Computed values

According to CCSD(T)//ωB97X-D3(BJ), the process ClOF(g) + e⁻ → ClO(g) + F⁺(g) + 2e⁻ (remark: not checked against measurements) has a thermodynamic threshold (T = 0 K) of 18.87 eV. According to CCSD(T)//ωB97X-D3(BJ), the gas-phase dissociative electron attachment e⁻ + VO(NH2)2 → V(NH2)2⁻ + O (remark: not checked against measurements; some of this molecule's thresholds have a large triples correction; a ground state's spin is unsure) has a thermodynamic threshold (T = 0 K) of 6.69 eV. According to r²SCAN-D4//ωB97X-D3(BJ), the gas-phase dissociative electron attachment e⁻ + Ta(allyl)Cl4 → TaCl4⁻ + allyl (remark: not checked against measurements; a ground state's spin is unsure) has a thermodynamic threshold (T = 0 K) of 0.04 eV. According to ωB97M-V//ωB97X-D3(BJ), the gas-phase dissociative electron attachment e⁻ + SnMe3(SiH3) → SnMe3 + SiH3⁻ (remark: not checked against measurements) has a thermodynamic threshold (T = 0 K) of 1.44 eV. According to CCSD(T)//ωB97X-D3(BJ), the process GeHBr3(g) + e⁻ → GeHBr2(g) + Br⁺(g) + 2e⁻ (remark: not checked against measurements) has a thermodynamic threshold (T = 0 K) of 14.96 eV. At the r²SCAN-D4//ωB97X-D3(BJ) level, the gas-phase dissociative ionization e⁻ + TiCl3(OtBu) → TiCl2(OtBu)⁺ + Cl + 2 e⁻ (remark: not checked against measurements) shows a thermodynamic threshold (T = 0 K) of 11.89 eV. According to r²SCAN-D4//ωB97X-D3(BJ), the gas-phase dissociative ionization e⁻ + YCl3(SMe2) → YCl2(SMe2)⁺ + Cl + 2 e⁻ (remark: not checked against measurements) has a thermodynamic threshold (T = 0 K) of 11.08 eV. At the PBE0-D3(BJ)//ωB97X-D3(BJ) level, the gas-phase dissociative electron attachment e⁻ + La(vinyl)Cl2 → La(vinyl)Cl + Cl⁻ (remark: not checked against measurements) shows a thermodynamic threshold (T = 0 K) of 1.78 eV.